Q: What does HSE06+D3 give for LaCuSiTe4 in Cc?
A: The calculated least direct gap is 1.54 eV and the density is 6.13 g/cm³.